DFT results

amorphous mixed oxide of indium, gallium and zinc in the atomic proportions 1:4:1, H atom (neighbours Ga at 1.62 Å (which has 3 O), Ga at 1.79 Å (4 O); nearest O at 2.49 and 2.69 Å) at an O vacancy holding two H (charge 0; as two H on metals; the missing O was bonded to 3 Ga and 1 Zn; nearest metals Ga at 1.7 Å, Ga at 2.0 Å, Ga at 2.4 Å, Zn at 2.7 Å and Ga at 3.5 Å); DFT (r2SCAN) (remark: such values missed their lab check, which had only other elements; a learned potential made the glass); NQCC C_Q for ²H 0.087 MHz; asymmetry parameter η of the electric field gradient tensor 0.20
amorphous ternary oxide containing gallium and zinc in a mole ratio of 2 to 1, H atom (neighbours Ga at 1.54 Å (which has 3 O); nearest O at 2.46 and 2.59 Å) at interstitial H (charge -1; as H on metal; nearest metals Ga at 1.5 Å, Ga at 2.6 Å, Ga at 2.8 Å, Ga at 3.1 Å and Zn at 3.1 Å); LAK on r²SCAN geometries (remark: such values missed their lab check, which had only other elements; a learned potential made the glass; usually not the lowest form at this charge; includes a lasting rearrangement of the glass); NQCC C_Q for ²H 0.086 MHz; asymmetry parameter η of the electric field gradient tensor 0.08